Task: estimate the PBE+D3 result for tetragonal AgCuI4Na2 in P-42m, #111.
Answer: bulk modulus B_0 20 GPa

Task: estimate the RPBE result for the point defect Sn_Al (11-fold site) in trigonal Al3Cu2 in P-3m1, #164 (Sn doping level: 11.1%).
Answer: electronic density of states near the Fermi level (within about 0.4 eV) 0.330 states/eV per atom

Q: What does r²SCAN+rVV10 give for the (11-20) surface of PbSnSTe in R3m (8.6 Å film)?
A: The IP is 4.66 eV.

Task: estimate the LDA result for cubic tungsten trisulfide in Pm-3m, #221.
Answer: theoretical bandgap 0.00 eV

Q: What does r²SCAN give for a neutral P-on-Al antisite (next to 1 N) in GaAl3N3P in P3m1 (32-atom cell, from the pure elements) (remark: doubtful: it includes the strain energy of another functional's geometry)?
A: The formation enthalpy is 0.62 eV.

Q: What does MACE-MPA-0 (machine-learned potential) give for a (100)-oriented monoclinic ordered Mg0.5Zn0.5O surface in C2/m, #12 (12.9 Å slab)?
A: The surface energy σ is 0.70 J m⁻².

Task: estimate the r²SCAN result for a (10-10)-oriented hexagonal CoSiTi surface in P-62m, #189 (10.4 Å slab).
Answer: theoretical bandgap 0.00 eV

Q: What does optB88-vdW give for the (11-20) surface of Zr2CN in R-3m (4.9 Å film)?
A: The E_vac − E_F is 3.62 eV.

Task: estimate the PBEsol result for the (0001) surface of hcp Co in P63/mmc (9.9 Å film).
Answer: mean NN distance 2.401 Å, z_max − z_min of the slab's atomic positions 7.840 Å and shortest nearest-neighbor distance 2.390 Å

Task: estimate the LDA result for the point defect Ge_Si[0] in trigonal ordered Si0.5Ge0.5 in P-3m1, #164 (Si-rich case, periodic cell with 36 atoms) (remark: doubtful: it includes the strain energy of another functional's geometry).
Answer: formation enthalpy -0.16 eV

Q: What does PBEsol give for Cu substituting for Ni in rammelsbergite (NiAs2) in Pnnm (1 in 8)?
A: The electronic density of states near the Fermi level (within about 0.4 eV) is 0.390 states/eV per atom.

Task: estimate the LDA result for a 2D form of tetragonal O2PbSn in P4/nmm, #129 (4 monolayers).
Answer: E_vac − E_CBM 4.14 eV

Task: estimate the PBE result for a (110)-oriented molybdenum surface (6.6 Å slab).
Answer: electronic density of states near the Fermi level (within about 0.2 eV) 0.977 states/eV per atom

Q: What does PET-OMat-S (machine-learned potential) give for Li substituting for Cd in zinc-blende CdTe in F-43m (1 in 16)?
A: The energy of substitution is -0.53 eV.

Task: estimate the PET-OMat-S (machine-learned potential) result for LaPd2Sb2 in P4/nmm.
Answer: atomic volume 23.3 Å³ per atom

Q: What does PBEsol give for monoclinic HfSe4V in C2/m, #12?
A: The total magnetic moment per atom is 0.19 μB per atom.